Simulation summary

Q: What does DFT-HSE06 give for the (11-20) facet of Ni3 Pd1 in R-3m (3.9 Å film)?
A: The calculated band gap is 0.00 eV.

Task: estimate the DFT-r2SCAN result for CaLa4Te5 in I4/mmm.
Answer: calculated band gap 0.00 eV

Task: estimate the DFT-PBEsol result for La3Mo2WN6 in C2/m (remark: doubtful: it relaxed to a cell whose proportions differ from the given one's by over 8%).
Answer: calculated band gap 0.00 eV

Q: What does DFT-HSE06 give for the (11-20) facet of As1 In2 P1 in P-6m2 (3.9 Å film)?
A: The calculated band gap is 0.00 eV.